{"compound": "bare Cu(111) surface", "system": "ordered monolayer of the carboxylic acid C12H24O2 (R-COOH → RCOO* + ½ H2, R = undecyl), grafting density 4.55 molecules/nm², 1 per simulation cell", "method": "optB88-vdW on rev-vdW-DF2 geometries", "remark": "not checked against measurements", "monolayer formation energy per molecule from the uncoated substrate and the vapor (negative values favorable) [eV]": -1.96}
{"compound": "isolated neutral Si–Cl diatomic system", "system": "lowest-energy electronic solution found, vs. two non-interacting atoms", "method": "scalar-relativistic PBE0", "remark": "not checked against measurements", "interatomic potential energy U(r) at r = 1.5 Å [eV]": 2.561, "interatomic potential energy U(r) at r = 1.6 Å [eV]": -0.560, "interatomic potential energy U(r) at r = 1.8 Å [eV]": -3.573}
{"compound": "ferroelectric orthorhombic HfO2", "system": "C on the O site, at the 4a Wyckoff position with 4 Hf + 3 O neighbours, average distance 2.33 Å", "method": "r²SCAN", "number of unpaired electrons in the -1 charge state": 1, "number of unpaired electrons in the -2 charge state": 0.0}
{"compound": "gaseous GaH2(SMe)", "system": "name: dihydrido(methanethiolato)gallium", "method": "ωB97X-D3(BJ)", "zero-point energy correction [eV]": 1.447, "harmonic wavenumber of the lowest-frequency vibration [1/cm]": 60, "highest harmonic frequency ω_max [1/cm]": 3173}
{"compound": "Al2Pt", "space_group": "Fm-3m", "system": "C bound to the Al vacancy, 4 Al and 1 Pt around the C atom, Pt of the host moved out of lattice position", "method": "r²SCAN", "partial charge on carbon from Bader analysis [e]": -2.38, "C Bader volume [Å³]": 18.4}
{"compound": "wurtzite GaN", "system": "Mn on the Ga site, charge -1, spin 5/2, about C3v symmetry, nucleus: Ga with 4 N at 1.91 to 1.96 Å, 3.18 Å from the atom with the most spin, mean of 3 alike", "method": "HSE", "CQ(⁶⁹Ga) [MHz]": -10.6, "η": 0.01, "net spin within the atom's Voronoi cell [electrons]": 0.007, "l = 0 projected spin population in the atom's PAW sphere [electrons]": 0.002, "l = 1 component of the spin population in the atom's PAW sphere [electrons]": 0.002, "d-projected spin magnetization within the atom's PAW sphere [electrons]": 0.002}
{"compound": "fivefold site of GaF3(01-12)", "system": "reaction Ga* + 3 F* + 3 Hacac(g) → Ga vacancy + Ga(acac)3(g) + 3 HF(g) at a top Ga atom (originally bonded to 5 F), cell area 2.01 nm²", "method": "RPBE//r2SCAN+rVV10", "remark": "r2SCAN+rVV10 missed its lab check on which materials etch", "overall reaction energy, normalized per atom removed [eV]": 2.12}
{"compound": "cyclo-CH2CH2CH2CH2CH2CH2CHCH adsorbed on Rh(111)", "method": "RPBE//rev-vdW-DF2", "remark": "the same calculation in rev-vdW-DF2 missed its lab check", "chemisorption or physisorption energy (negative if bound) [eV]": -0.27, "formation energy referenced to gas-phase CH4 and H2 [eV]": 7.80}